Calculated properties

compound; space group; case; method; result
monoclinic ZrO₂; -; -1% isotropic strain within the (001) plane; DFT (PBEsol); "longest O bond length in the first coordination shell 2.244 Å; strain along the (001) plane normal 1.008 %"
LaTiNO₂; Pmma, no. 51; pressure: 5 GPa; r2SCAN meta-GGA; "longest O bond length in the first coordination shell 2.056 Å; volume strain ε_V -2.431 %"
SrTiO2Se; Pmm2; at 2.5 GPa; DFT-LDA; "longest O bond length in the first coordination shell 1.913 Å; volume strain ε_V -3.552 %"
AgCuO₂; C2/m, no. 12; -; DFT (PBE); longest O bond length in the first coordination shell 1.874 Å